1. Cu3VSe3Te (No. 160): HSE06 calculated direct gap E_g,dir 1.934 eV
2. InNbO3 (No. 160): MACE-MPA-0 (machine-learned potential) formation energy per atom -2.08 eV atom⁻¹
3. MoSTe (No. 187): HSE06+D3(BJ) (remark: without LO-TO splitting) top zone-centre optical mode 471 cm-1
4. BaCo2Si2 (No. 139): PET-OMat-S (machine-learned potential) bulk modulus 75 GPa